When Co2 Mg1 Mn1 (space group P4/mmm) (-1.5% equibiaxial strain in (001)) is calculated with HSE03 (remark: doubtful: it relaxed to a cell whose proportions differ from the given one's by over 8%), the mean atomic volume is 15.2 Å3/atom. When Pb2 Se1 Te1 (space group R-3m) is calculated with HSE, the mean atomic volume is 31.9 Å3/atom.